Compound; Case; Theory; Remark; Result
scission of surface-bound CCHCCHCO into surface-bound CHCCHC and CO on Rh(111); -; optB88-vdW//rev-vdW-DF2; the same calculation in rev-vdW-DF2 missed its lab check; activation barrier relative to the adsorbed reactant 0.77 eV
scission of surface-bound Ru(PF₂)₂ into surface-bound Ru(PF₂) and PF₂ on Ru(0001); -; RPBE//rev-vdW-DF2; the saddle has no imaginary mode on a rigid slab; activation barrier relative to the adsorbed reactant 0.28 eV
reaction Ti(N(CH3)2)4* → Ti(N(CH3)2)3* + N(CH3)2* on Si-terminated C54-TiSi2(111) precovered with 17.6 Ti per nm²; slab area 1.82 × 10⁻¹⁴ cm² per cell; rev-vdW-DF2; "this method missed its lab check on clean surfaces' barriers; the program warned about an electronic state; the barrier may be too high, as the path starts above the reactants' lowest state"; activation barrier relative to the adsorbed reactant 0.31 eV
reaction CO* → C* + O* on Si-terminated CoSi2(111) precovered with 3.6 CO per nm²; slab area 1.12 × 10⁻¹⁴ cm² per cell; RPBE//rev-vdW-DF2; -; "activation barrier relative to the adsorbed reactant 2.42 eV; reverse barrier referenced to the products adsorbed separately 0.49 eV; energy of the activated complex relative to the reactant in the gas phase 1.88 eV; difference in gas-referenced transition-state energy between the covered and clean surfaces (covered − clean) 0.50 eV"
the reaction Al(iPr-amd)I* → Al(iPr-amd)* + I* on Al/Ni-terminated NiAl(110); iPr-amd: N,N'-diisopropylacetamidinate; RPBE//rev-vdW-DF2; a bond is so stretched that an adsorbate may be little more than its pieces; activation barrier relative to the adsorbed reactant 0.22 eV
the reaction SiF2N(CH3)2* → SiFN(CH3)2* + F* on Ni-terminated δ-Ni2Si(100) (axes b < a < c); -; r²SCAN+rVV10//rev-vdW-DF2; the same calculation in rev-vdW-DF2 missed its lab check; activation barrier relative to the adsorbed reactant 1.12 eV
the reaction CO2* → CO* + O* on N-terminated ε-TaN(10-11); -; RPBE//rev-vdW-DF2; -; "activation barrier relative to the adsorbed reactant 0.12 eV; energy of the activated complex relative to the reactant in the gas phase -1.44 eV"
the reaction SiH* → H* + Si* on Si-terminated Mo3Si(110); -; r²SCAN+rVV10//rev-vdW-DF2; the same calculation in rev-vdW-DF2 missed its lab check; activation barrier relative to the adsorbed reactant 0.39 eV
surface reaction cyclo[CCH(O)CH₂CH₂CCHCH₂CH₂](ads) → cyclo[CCH(O)CH₂CH₂CCHCH₂CH](ads) + H(ads) on Ir(111); -; RPBE//rev-vdW-DF2; -; activation barrier relative to the adsorbed reactant 0.23 eV
bond scission of adsorbed BH₂F that gives BHF* and H* on molybdenum (321); -; r²SCAN+rVV10//rev-vdW-DF2; the same calculation in rev-vdW-DF2 missed its lab check; "activation barrier relative to the adsorbed reactant 0.01 eV; energy of the activated complex relative to the reactant in the gas phase -2.22 eV"
the reaction (CH3)3CNH2* → (CH3)3CNH* + H* on Al-terminated Al3Ta(110); -; optB88-vdW//rev-vdW-DF2; the same calculation in rev-vdW-DF2 missed its lab check; "activation barrier relative to the adsorbed reactant 1.20 eV; energy of the activated complex relative to the reactant in the gas phase -0.03 eV"
the reaction CH3* → CH2* + H* on Al-terminated γ-TiAl(110); -; rev-vdW-DF2; this method missed its lab check; activation barrier relative to the adsorbed reactant 0.91 eV
reaction Al(CH3)(Cp)* → Al(Cp)* + CH3* on Al/Sc-terminated Al3Sc(111); -; rev-vdW-DF2; this method missed its lab check; activation barrier relative to the adsorbed reactant 0.66 eV
surface reaction cyclo[C(CHCH₃)CHCHCHCH](ads) → cyclo[C(CHCH₂)CHCHCHCH](ads) + H(ads) on Ni(111); -; RPBE//rev-vdW-DF2; -; "activation barrier relative to the adsorbed reactant 0.76 eV; energy of the activated complex relative to the reactant in the gas phase -0.10 eV"
Br atom transfer from adsorbed AlHBr₂ to the Al-terminated Al₃Ti(110) surface, leaving AlHBr*; -; optB88-vdW//rev-vdW-DF2; "the same calculation in rev-vdW-DF2 missed its lab check; the top lies below the separated reactants or products"; "activation barrier relative to the adsorbed reactant 0.26 eV; energy of the activated complex relative to the reactant in the gas phase -1.80 eV"
reaction TaCp(CO)3* → TaCp(CO)2* + CO* on Si-terminated TaSi2(10-12); -; optB88-vdW//rev-vdW-DF2; "the same calculation in rev-vdW-DF2 missed its lab check; the surface itself rearranges; the barrier may be far too high, as the path may not begin at the reactant's lowest pose; an earlier saddle may be higher"; activation barrier relative to the adsorbed reactant 0.82 eV
reaction Al(EtCp)Cl* → AlCl* + (EtCp)* on Al/Co-terminated CoAl(110); -; rev-vdW-DF2; this method missed its lab check; activation barrier relative to the adsorbed reactant 0.54 eV
CH₂NH* fragmentation step giving CH₂* + NH* on a NiSi(111) slab with an Ni/Si mixed termination; -; rev-vdW-DF2; this method missed its lab check; "activation barrier relative to the adsorbed reactant 1.16 eV; energy of the activated complex relative to the reactant in the gas phase -1.28 eV"
the reaction SiH3SiH2SiH2* → SiH2SiH2* + SiH3* on Co/Si-terminated CoSi(100); -; r²SCAN+rVV10//rev-vdW-DF2; "the same calculation in rev-vdW-DF2 missed its lab check; an adsorbate has partly split; the slab's lower magnetic state isn't used"; activation barrier relative to the adsorbed reactant 0.47 eV
the reaction Al(CH3)2(Cp)* → Al(CH3)2* + (Cp)* on Al/Rh-terminated RhAl(110); -; r²SCAN+rVV10//rev-vdW-DF2; "the same calculation in rev-vdW-DF2 missed its lab check; only an estimate, as no saddle converged"; "activation barrier relative to the adsorbed reactant 0.44 eV; energy of the activated complex relative to the reactant in the gas phase -2.39 eV"
reaction TiCpCl* → Ti(Cp)* + Cl* on Si-terminated TiSi(210) (axes b < c < a); -; rev-vdW-DF2; this method missed its lab check; activation barrier relative to the adsorbed reactant 1.02 eV
*AlH(N(CH₃)₃) → *Al(N(CH₃)₃) + *H step on tungsten (110); -; r²SCAN+rVV10//rev-vdW-DF2; the same calculation in rev-vdW-DF2 missed its lab check; activation barrier relative to the adsorbed reactant 0.09 eV
the reaction CH4* → CH3* + H* on Al-terminated θ-CuAl2(001) precovered with 4.1 CH3 per nm²; 1.46 nm² cell; optB88-vdW//rev-vdW-DF2; "the same calculation in rev-vdW-DF2 missed its lab check on clean surfaces' barriers; the surface itself rearranges"; "activation barrier relative to the adsorbed reactant 1.58 eV; reverse barrier referenced to the products adsorbed separately 1.44 eV; energy of the activated complex relative to the reactant in the gas phase 1.32 eV; difference in gas-referenced transition-state energy between the covered and clean surfaces (covered − clean) -0.01 eV"
CH₂CHCHCCH₂* -> CH₂CCHCCH₂* + H* on PtSi(011) with Si termination, in the b < a < c setting; -; r²SCAN+rVV10//rev-vdW-DF2; the same calculation in rev-vdW-DF2 missed its lab check; "activation barrier relative to the adsorbed reactant 1.88 eV; energy of the activated complex relative to the reactant in the gas phase -1.48 eV"
surface reaction CH₃N_ads → CH₂N_ads + H_ads on tetragonal MoSi₂(110) terminated by both Mo and Si atoms; -; optB88-vdW//rev-vdW-DF2; the same calculation in rev-vdW-DF2 missed its lab check; activation barrier relative to the adsorbed reactant 0.84 eV